{"formula": "am-InGaZnO4", "case": "O atom (bonded to 1 In, 1 Ga and 1 Zn; 3.54 Å from the defect) at an O vacancy holding two H (charge +2; as one H on metal and a hydroxyl; the missing O was bonded to 2 Ga and 1 Zn; nearest metals Ga at 2.0 Å, Zn at 2.1 Å, Ga at 2.5 Å, Ga at 3.1 Å and In at 3.4 Å)", "xc": "LAK on r²SCAN geometries", "remark": "such values missed their lab check; a learned potential made the glass", "¹⁷O quadrupolar coupling constant C_Q [MHz]": 4.87}
{"formula": "copper segregated at the Ru(0001)∥Ta-terminated WC-type TaN(0001) coincidence interface", "case": "on the highest-compression Ru site, 1 solute per 1.01 nm², 16:13 surface-cell ratio, 13.9° in-plane rotation, TaN under 2.2% and 2.2% strain", "xc": "DFT-r2SCAN", "remark": "not checked against measurements; an idealized interface, with no sites tried inside the TaN", "solute binding energy relative to a substitutional site in bulk Ru, negative if bound [eV]": -0.20}
{"formula": "Hf(OiPr)4 adsorbed on dried amorphous SiO2, with strained, exposed Si and 1.4 free OH per nm²", "case": "adsorbed without dissociation, 0.34/nm²", "xc": "HSE06-D3//r²SCAN+rVV10", "remark": "the same calculation in r2SCAN+rVV10 missed its lab check; one small patch, and a learned potential made the glass; counts from the monomer, though the vapour can be largely dimers; the surface is metastable, as it has a lower form; at best metastable, as a reacted form is lower in r2SCAN+rVV10", "adsorbate binding energy Eb (more negative = stronger binding) [eV]": -3.49}
{"formula": "aqueous cleavage of the Si-O bond of Si(CH3)(OH)2-OSiH3 (a cluster model of a low-k organosilicate) by water (helped by H2PO4⁻)", "case": "3 added explicit waters, c(etchant) = 1 mol/L, along the associative path", "xc": "r²SCAN-D4/SMD//B3LYP-D4", "remark": "this method missed its lab check; in ωB97M-V/SMD it lies below a neighboring minimum, so is no barrier from that side", "first transition-state free energy with respect to infinitely separated reactants (silicon–oxygen bond formation and hydrogen transfer, 25 °C) [kJ/mol]": 61.7, "ΔG(separated reactants → TS2) for Si–O bond cleavage with transfer of hydrogen at 25 °C [kJ/mol]": 72.6}
{"formula": "Mo5Si3", "sg": "I4/mcm", "case": "Mo on Si's site paired with one Si vacancy", "xc": "DFT-r2SCAN", "remark": "not checked against measurements", "pressure derivative of the migration enthalpy, ∂Hm/∂p, for hops along c [Å3]": 7.9, "attempt frequency ν* along the c axis (Vineyard) [THz]": 2.3, "magnitude of the imaginary frequency at the saddle point along c [THz]": 6.9}
{"formula": "diamond cubic Si", "sg": "Fd-3m", "case": "interstitial vanadium (V, which isn't a vacancy), charge +2, spin 3/2, about Td symmetry, nucleus: Si with 4 Si at 2.34 to 2.35 Å, 4.82 Å from the atom with the most spin, mean of 4 alike", "xc": "PBEsol on HSE06 geometries", "remark": "the isotropic part lacks core polarization", "²⁹Si Fermi contact term [MHz]": -5.93, "axial component b of the ²⁹Si hyperfine tensor (A∥ = a + 2b) [MHz]": -0.97}
{"formula": "gas-phase dissociative ionization e⁻ + MgMe2 → MgMe⁺ + CH3 + 2 e⁻", "xc": "ωB97M-V//ωB97X-D3(BJ)", "remark": "not checked against measurements", "Eth (thermochemical, 0 K) [eV]": 9.34}
{"formula": "polar Pca2₁ HfO2 containing Sc on 6.25% of cation sites together with compensating O-site vacancies on 1.56% of O sites", "case": "(111) film, εxx = εyy = 0%, single SQS cell (Hf30Sc2O63)", "xc": "r²SCAN+rVV10", "crystallographic density [g/cc]": 10.103, "effective frequency of the polar phonons [cm^-1]": 311}